| formula | case | theory | remark | standard Gibbs energy change at 25 °C [kJ/mol] |
|---|---|---|---|---|
| the aqueous conversion of [Ce(HO2)(O2)(H2O)5]⁺ (roughly capped square antiprismatic, singlet, ligand bound by 3 O and 1 OH, protonated at coordinated O) to [Ce(HO2)(O2)(H2O)4]⁺ (dodecahedral, singlet, ligand bound by 3 O and 1 OH, protonated at coordinated O) | balanced by liquid water; ligand, in any protonation state: peroxide | LC-ωPBE-D3(BJ)/SMD//B3LYP-D4 with no outer waters | not checked against measurements | -8.2 |
| aqueous conversion of [Cu(C2H4NO2)(H2O)] (distorted T-shaped, singlet, ligand bound by 1 O on N and 1 carbonyl O, protonated at amide N) to [Cu(C2H4NO2)(H2O)2] (T-shaped, singlet, ligand bound by 1 amide N, protonated at O on N) | balanced by liquid water; ligand, in any protonation state: acetohydroxamate | LC-ωPBE-D3(BJ)/SMD//B3LYP-D4 with no outer waters | not checked against measurements | 19.2 |
| aqueous conversion of [Sn(C2HO4)(H2O)3]⁺ (roughly square pyramidal, singlet, ligand bound by 2 carboxyl O, protonated at carboxyl O) to [Sn(C2HO4)(H2O)4]⁺ (pentagonal pyramidal, singlet, ligand bound by 2 carboxyl O, protonated at carboxyl O) | balanced by liquid water; ligand, in any protonation state: oxalate | PBE0-D3(BJ)/SMD//B3LYP-D4 with no outer waters | not checked against measurements | 8.3 |
| the aqueous conversion of [HfF4(H2O)4] (dodecahedral, singlet) to [HfF4(H2O)3] (capped trigonal prismatic, singlet) | balanced by liquid water | r2SCAN-D4/SMD//B3LYP-D4 with no outer waters | not checked against measurements | -10.6 |
| aqueous conversion of [WO(C6H4O2)2(OH)]⁻ (distorted octahedral, singlet, ligand bound by 4 phenolic O) to [WO2(C6H4O2)(C6H6O2)(OH)]⁻ (octahedral, singlet, ligand bound by 2 phenolic O and 1 phenolic OH, protonated at coordinated phenolic O and phenolic O) | balanced by liquid water; ligand, in any protonation state: catecholate | PBE0-D3(BJ)/SMD//B3LYP-D4 with no outer waters | not checked against measurements | 24.8 |
| the aqueous conversion of [BiBr(H2O)7]²⁺ (dodecahedral, singlet) to [BiBr(H2O)6]²⁺ (pentagonal bipyramidal, singlet) | balanced by liquid water | PBE0-D3(BJ)/SMD//B3LYP-D4 with no outer waters | not checked against measurements | 4.6 |
| aqueous conversion of [Cd(C6H4O2)2(H2O)2]²⁻ (distorted trigonal bipyramidal, singlet, ligand bound by 3 phenolic O) to [Cd(C6H4O2)(C6H5O2)(OH)]²⁻ (tetrahedral, singlet, ligand bound by 3 phenolic O, protonated at phenolic O) | balanced by liquid water; ligand, in any protonation state: catecholate | ωB97M-V/SMD//B3LYP-D4 with no outer waters | not checked against measurements | -12.2 |
| aqueous conversion of [WO3(C3H4O3)]²⁻ (trigonal bipyramidal, singlet, ligand bound by 1 alcohol O and 1 carboxyl O) to [WO2(C3H4O3)(OH)2]²⁻ (octahedral, singlet, ligand bound by 1 alcohol O and 1 carboxyl O) | balanced by liquid water; ligand, in any protonation state: L-lactate | ωB97M-V/SMD//B3LYP-D4 with 12 explicit outer waters and a learned potential's vibrations | not checked against measurements; unsure by about 10 kJ/mol | 10.0 |
| aqueous conversion of [Mn(C6H5O2)(H2O)4]⁺ (octahedral, sextet, ligand bound by 1 phenolic O and 1 phenolic OH, protonated at coordinated phenolic O) to [Mn(C6H5O2)(H2O)3]⁺ (trigonal bipyramidal, sextet, ligand bound by 1 phenolic O and 1 phenolic OH, protonated at coordinated phenolic O) | balanced by liquid water; ligand, in any protonation state: catecholate | r2SCAN-D4/SMD//B3LYP-D4 with no outer waters | not checked against measurements | 17.4 |
| aqueous conversion of [CeO(C2H5NO2)(H2O)5]²⁺ (pentagonal bipyramidal, singlet, ligand bound by 1 carboxyl O, protonated at amine N) to [CeO(C2H5NO2)(H2O)4]²⁺ (pentagonal bipyramidal, singlet, ligand bound by 2 carboxyl O, protonated at amine N) | balanced by liquid water; ligand, in any protonation state: glycinate | r2SCAN-D4/SMD//B3LYP-D4 with no outer waters | not checked against measurements | -3.6 |
| aqueous conversion of [Mn(HNO3)(OH)(H2O)4]²⁺ (octahedral, quintet, ligand bound by 1 O, protonated at O) to [Mn(NO3)(H2O)5]²⁺ (octahedral, quintet, ligand bound by 1 O) | balanced by liquid water; ligand, in any protonation state: nitrate | PBE0-D3(BJ)/SMD//B3LYP-D4 with no outer waters | not checked against measurements | -7.7 |
| the aqueous conversion of [Co(C2HO4)(H2O)5]²⁺ (octahedral, singlet, ligand bound by 1 carboxyl O, protonated at carboxyl O) to [Co(C2HO4)(H2O)4]²⁺ (octahedral, singlet, ligand bound by 2 carboxyl O, protonated at carboxyl O) | balanced by liquid water; ligand, in any protonation state: oxalate | r2SCAN-D4/SMD//B3LYP-D4 with no outer waters | not checked against measurements | -1.5 |
| aqueous conversion of [Mn(C10H12N2O8)(H2O)]²⁻ (pentagonal bipyramidal, sextet, ligand bound by 2 amine N and 4 carboxyl O) to [Mn(C10H12N2O8)(H2O)2]²⁻ (capped octahedral, sextet, ligand bound by 2 amine N and 3 carboxyl O) | balanced by liquid water; ligand, in any protonation state: ethylenediaminetetraacetate | PBE0-D3(BJ)/SMD//B3LYP-D4 with no outer waters | not checked against measurements | 25.2 |
| aqueous conversion of [Ce(C8H4O4)(H2O)8]⁺ (tricapped trigonal prismatic, doublet, ligand bound by 1 carboxyl O) to [Ce(C8H4O4)(H2O)6]⁺ (square antiprismatic, doublet, ligand bound by 2 carboxyl O) | balanced by liquid water; ligand, in any protonation state: phthalate | LC-ωPBE-D3(BJ)/SMD//B3LYP-D4 with no outer waters | not checked against measurements | -23.1 |
| aqueous conversion of [Cu(C6H5O3)(H2O)4]⁺ (octahedral, doublet, ligand bound by 1 carbonyl O and 1 phenolic O) to [Cu(C6H5O3)(H2O)2]⁺ (square planar, doublet, ligand bound by 1 carbonyl O and 1 phenolic O) | balanced by liquid water; ligand, in any protonation state: maltolate | ωB97M-V/SMD//B3LYP-D4 with no outer waters | not checked against measurements | 1.8 |
| aqueous conversion of [Hf(C6H5O)(OH)3(H2O)2] (distorted octahedral, singlet, ligand bound by 1 phenolic O) to [Hf(C6H5O)(OH)3(H2O)3] (pentagonal bipyramidal, singlet, ligand bound by 1 phenolic O) | balanced by liquid water; ligand, in any protonation state: phenolate | ωB97M-V/SMD//B3LYP-D4 with no outer waters | not checked against measurements | 22.4 |
| the aqueous conversion of [AsO2(HPO4)(OH)]²⁻ (tetrahedral, singlet, ligand bound by 1 phosphoryl O, protonated at phosphoryl O) to [AsO(HPO4)(OH)3]²⁻ (trigonal bipyramidal, singlet, ligand bound by 1 phosphoryl O, protonated at phosphoryl O) | balanced by liquid water; ligand, in any protonation state: phosphate | r2SCAN-D4/SMD//B3LYP-D4 with no outer waters | not checked against measurements | 17.6 |
| aqueous conversion of [Zr(C4H4O6)(OH)(H2O)4]⁺ (distorted pentagonal bipyramidal, singlet, ligand bound by 1 alcohol O and 1 carboxyl O, protonated at alcohol O and carboxyl O) to [Zr(C4H4O6)(OH)(H2O)3]⁺ (capped trigonal prismatic, singlet, ligand bound by 1 alcohol OH and 2 carboxyl O, protonated at alcohol O and coordinated alcohol O) | balanced by liquid water; ligand, in any protonation state: L-tartrate | LC-ωPBE-D3(BJ)/SMD//B3LYP-D4 with no outer waters | not checked against measurements | 2.7 |
| aqueous conversion of [NiF(H2O)5]²⁺ (octahedral, doublet) to [Ni(HF)(OH)(H2O)4]²⁺ (octahedral, quartet) | stoichiometry completed with H₂O(l) | r2SCAN-D4/SMD//B3LYP-D4 with no outer waters | not checked against measurements | 47.0 |
| the aqueous conversion of [RuOF4(OH)]⁻ (octahedral, singlet) to [RuOF4(OH)]⁻ (octahedral, triplet) | - | ωB97M-V/SMD//B3LYP-D4 with 12 explicit outer waters and a learned potential's vibrations | not checked against measurements; unsure by about 10 kJ/mol; a closed shell was kept, though an open one is lower | 27.0 |
| aqueous conversion of [Sn(HSO4)(H2O)4]⁺ (square pyramidal, singlet, ligand bound by 1 sulfuryl O, protonated at sulfuryl O) to [Sn(HSO4)(H2O)3]⁺ (seesaw, singlet, ligand bound by 1 sulfuryl O, protonated at sulfuryl O) | balanced by liquid water; ligand, in any protonation state: sulfate | ωB97M-V/SMD//B3LYP-D4 with 12 explicit outer waters and a learned potential's vibrations | not checked against measurements; unsure by about 10 kJ/mol | 9.0 |
| aqueous conversion of [Zr(C6H5O7)(OH)2(H2O)2]⁻ (capped octahedral, singlet, ligand bound by 1 alcohol O and 2 carboxyl O, protonated at carboxyl O) to [Zr(C6H5O7)(OH)2(H2O)]⁻ (octahedral, singlet, ligand bound by 1 alcohol O and 2 carboxyl O, protonated at carboxyl O) | balanced by liquid water; ligand, in any protonation state: citrate | ωB97M-V/SMD//B3LYP-D4 with no outer waters | not checked against measurements | -5.6 |
| aqueous conversion of [Pt(C10H12N2O8)]²⁻ (square planar, singlet, ligand bound by 2 amine N and 2 carboxyl O) to [Pt(C10H12N2O8)(H2O)]²⁻ (square planar, singlet, ligand bound by 2 amine N and 1 carboxyl O) | balanced by liquid water; ligand, in any protonation state: ethylenediaminetetraacetate | ωB97M-V/SMD//B3LYP-D4 with no outer waters | not checked against measurements | 24.1 |
| aqueous conversion of [La(C4H5O6)(H2O)8]²⁺ (tricapped trigonal prismatic, singlet, ligand bound by 1 carboxyl O, protonated at alcohol O ×2 and carboxyl O) to [La(C4H5O6)(H2O)6]²⁺ (square antiprismatic, singlet, ligand bound by 1 alcohol OH and 1 carboxyl O, protonated at alcohol O, carboxyl O and coordinated alcohol O) | balanced by liquid water; ligand, in any protonation state: L-tartrate | ωB97M-V/SMD//B3LYP-D4 with 12 explicit outer waters and a learned potential's vibrations | not checked against measurements; unsure by about 10 kJ/mol | 9.0 |